DFT results

## HfNbMo2C4 in Pmm2
r²SCAN+SOC results
density of states within about 0.2 eV of the Fermi energy: 0.434 states/eV per atom

## Cs2AlBr5 in P4/mmm
DFT (r2SCAN) results
remark: without LO-TO splitting
ω_max(Γ): 308 cm^-1

## ordered Hf0.5Zr1.5TaN3 in P-6m2, using the HfTa2Nb3N6 cell parameters
DFT (r2SCAN) results
density of states within about 0.4 eV of the Fermi energy: 0.340 states/eV per atom

## Nb4C3 in I4/mmm, using the W4C3 cell parameters
DFT (r2SCAN) results
calculated VBM–CBM gap: 0.00 eV